Simulation summary

| formula | system | functional | remark | core-level C 1s binding-energy shift (relative to C bonded to 2 H and 2 C in gaseous BuSH, the lower in binding energy of 2 such) [eV] | initial-state part of the C 1s shift (relative to C bonded to 2 H and 2 C in gaseous BuSH, the lower in binding energy of 2 such) [eV] | final-state (screening) part of the C 1s shift (relative to C bonded to 2 H and 2 C in gaseous BuSH, the lower in binding energy of 2 such) [eV] |
|---|---|---|---|---|---|---|
| hydroxylated monoclinic HfO2(-111), with 2.3 terminal OH and 2.3 bridging OH per nm² | C atom (bonded to 2 H and 2 C; one of 2 alike) of intact adsorbed BuSH, coverage 0.76 per nm² | r2SCAN ΔSCF on r2SCAN+rVV10 geometries | not checked against measurements | -0.78 | 0.27 | -1.05 |